Calculated properties

ScSbO₄ (C2/m) by DFT (PBEsol) -> heat of formation -2.32 eV/atom
TiSnS₂Te₂ (P3m1) by r2SCAN+D3(BJ)+SOC -> average volume per atom 25.8 Å3/atom